DFT results

At the r²SCAN level, Au2 Cu1 Sc3 (P4/mmm) shows a theoretical VBM–CBM gap of 0.0 eV.
According to HSE, Na2CuHgF8 (P-1) has a theoretical VBM–CBM gap of 2.3 eV.
According to r²SCAN, MgAu4Ga (Cmmm) has a theoretical VBM–CBM gap of 0.0 eV.
At the r2SCAN+rVV10 level, Cs4Sb2Se5 (Cm) shows a theoretical VBM–CBM gap of 2.2 eV.